Calculated properties

| crystal | space group | case | theory | defect formation energy E_f (E_F at midgap, most favorable chemical potentials) [eV] | formation energy of the interstitial with the Fermi level at midgap, referenced to the pure element [eV] |
|---|---|---|---|---|---|
| GeS2 | I-42d | interstitial Cl | the study of a defect (r2SCAN, against HSE06's band edges) | 2.56 | 1.36 |
| BeGeSb2 | I-42d | interstitial Se | the study of a defect (r2SCAN+rVV10, against HSE06's band edges) | 3.51 | 1.62 |